Crystal  Space group  Case  Theory  Remark  Electron effective mass [m_e]  expt.
orthorhombic Cs3VO4  No. 44  on the lattice of Cs3TaO4  r²SCAN  -  0.66  -
C2Cl16Si6  P-1  at 3 GPa  rVV10  -  0.96  -
monoclinic AgFeBr2I2  No. 5  -  GGA-PBEsol  -  3.18  -
orthorhombic Zn3SSeTe  No. 44  -3% uniaxial strain along [010]  GGA-PBEsol  -  0.11  -
tetragonal BaLi2GeS4  No. 112  -  LDA  -  0.34  -
rhombohedral ZnGa2SnO6  No. 146  +2% uniaxial strain along [11-20]  LDA  -  0.20  -
cubic Be3HgTe4  No. 215  -  SCAN  -  0.14  -
triclinic C10H24Cu2N4O8  No. 2  -  HISS  not the ground state; doubtful: the k-points may have missed a band edge, or a crossing of bands  5.60  -
rhombohedral Na2InBiI6  No. 146  -1% biaxial strain in the (0001) plane  LDA  doubtful  0.57  -
monoclinic GeH2Br2  No. 12  on the lattice of GeH2Cl2  HSE  -  0.38  -
Cd3Be3Se2Te4  Cm  -  r²SCAN  -  0.18  -
SrMg3SnN4  Cm  -  MS-PBEl  -  0.19  -
monoclinic KLiCdO2  No. 12  -  r2SCAN+rVV10  -  0.40  -
Na2TaNbO6  Imm2  -  r²SCAN  -  0.48  -
orthorhombic Cd2SeS  No. 26  -  AM05  -  0.09  -
CaAl2S4  I422  +0.8% uniaxial strain along [100]  TASK  -  0.56  -
tetragonal MgCd2HgS4  No. 121  -0.8% uniaxial strain along [100]  LDA  -  0.12  -
orthorhombic SrS3  No. 41  -1.2% biaxial strain in the (001) plane  GLLB-SC  -  0.84  -
coesite (SiO2)  C2/c  -1% biaxial strain in the (100) plane  GGA-PBEsol  -  0.47  SiO2 (amorphous): electron mass = 0.5 m_e (film, tunnelling effective mass, thermally grown thin oxide, Fowler-Nordheim tunnelling)
monoclinic C2H12Ga2N2  No. 14  at 4 GPa  LDA  -  1.42  -
C31H19N3  Cc  -1% biaxial strain in the (001) plane  r2SCAN+D3(BJ)  -  6.80  -
monoclinic Mg4Zn3CdS8  No. 5  -  r²SCAN  -  0.24  -
Mg4Se2I3Br  Cm  -  HSE06+D3(BJ)  doubtful  0.37  -
hexagonal PbS  No. 186  +2% biaxial strain in the (0001) plane  r2SCAN-L  -  0.24  PbS (Fm-3m): electron mass = 0.16 m_e (300 K, n-type, 1-17e17 cm-3, apparent Faraday mass assuming spherical energy surfaces, Faraday rotation)